DFT results

Zn4MnS5 (P3m1, trigonal)
functional: r2SCAN
highest spin moment in any atom-centred sphere: 4.10 μB